HLE17 predicts that rhombohedral Al6Si5 (R-3c) has a calculated smallest direct gap of 1.094 eV. HSE06 hybrid DFT predicts that Cd2Zn3S3Se2 (Imm2) (+1% biaxial strain in the (010) plane) has a calculated smallest direct gap of 2.183 eV. DD-RSH-CAM predicts that orthorhombic TaBa2NaO5 (Immm) has a calculated smallest direct gap of 5.750 eV. mBJ predicts that ScAgCr2O8 (I-4m2) (at 7.5 GPa) has a calculated smallest direct gap of 0.590 eV. Measurements on MgSiO3 (enstatite, Pbca) find a band gap of 8.8 eV (300 K, normal-incidence specular reflectance). GW (G0W0@r²SCAN) gives MgSiO3 (R32) a calculated smallest direct gap of 8.515 eV. GFN1-xTB (tight binding) predicts that SnSi7 (R3m) (remark: doubtful: the gap is so narrow that the bands may be crossed or inverted) has a calculated smallest direct gap of 0.569 eV. HSE06 hybrid DFT gives rhombohedral In2CaB2O7 (R32) (P = 2 GPa) a calculated smallest direct gap of 4.424 eV. Hartree-Fock gives monoclinic NbTaSnO6 (Cm) ((001) in-plane biaxial strain of +1%) (remark: doubtful: it relaxed to a cell whose proportions differ from the given one's by over 8%) a calculated smallest direct gap of 10.79 eV. DFT (PBEsol) predicts that orthorhombic NaNCO (Cmcm) has a calculated smallest direct gap of 4.682 eV. As measured, SnS2 (CdI2 type, P-3m1) has a smallest direct gap of 2.88 eV (single crystal, forbidden direct transitions, optical absorption). HSE06 hybrid DFT predicts that orthorhombic SnS2 (Pna21) has a calculated smallest direct gap of 2.864 eV. HSE06 hybrid DFT gives rhombohedral Zn2CdBeS4 (R3m) a calculated smallest direct gap of 2.887 eV. DD-r²SCANH predicts that BaMg2O3 (Immm) (at 8 GPa) has a calculated smallest direct gap of 6.476 eV. Measurements on GaP0.5As0.5 (alloy, F-43m) find a smallest direct gap of 2.04 eV (polycrystal, 1e+17 carriers per cm³, 300 K, electroreflectance). HISS predicts that trigonal ordered GaP0.5As0.5 (P3m1) has a calculated smallest direct gap of 1.993 eV. evGW0@r²SCAN predicts that monoclinic ordered Mg0.5Cd0.5Se (P21/m) has a calculated smallest direct gap of 2.168 eV. r2SCAN meta-GGA predicts that trigonal SnPb2SSe2 (P-3m1) (+2% biaxial strain parallel to (10-10), zero out-of-plane strain) has a calculated smallest direct gap of 0.416 eV. r²SCAN+rVV10 predicts that cubic ordered VCoSi0.25Ge0.75 (P-43m) (P = 16 GPa) has a calculated smallest direct gap of 1.274 eV.